crystal & space group & system & method & calculated band gap [eV] \\
\hline
Na₂AgAuPb₂Se₄ & P-1 & - & HSE06 & 1.49 \\
Ir₂Cu₂S₅O & P1 & - & HSE06 & 0.00 \\
MnPt₅Ni₆ intermetallic & Cmmm & (010) surface, 5.6 Å film & PBEsol+DMFT & 0.00 \\
tungsten molybdenum germanide WMo₂Ge₆ & Immm & (010) surface, 16.4 Å film & r2SCAN & 0.00 \\
NbCu₂ intermetallic & I4/mmm & (100) surface, 5.4 Å film & HSE06 & 0.00 \\
hafnium palladium silicide HfPdSi & Pnma & (001) surface, 15.1 Å film & PBEsol & 0.00 \\
YAg₂Al intermetallic & Fm-3m & (110) surface, 7.1 Å film & LDA & 0.00 \\
hafnium gallium carbide Hf₁₀Ga₆C & P-31m & - & HISS & 0.00 \\